First-principles data

Cu3MoO6 (P21/c) was studied in r2SCAN, where its calculated band gap equals 0.9 eV.
CsO2Sc (#122) was studied in r2SCAN, where its bulk modulus equals 51 GPa.
Within revTPSS, Co2FeGa2Ge (#65) is found to have a volume of 14 Å³/atom.
B3MgN3Se (#147) was studied in r2SCAN, where its density equals 2.68 g/cm³, its energy above competing phases equals 25 meV/atom and its cohesive energy equals 6.03 eV/atom.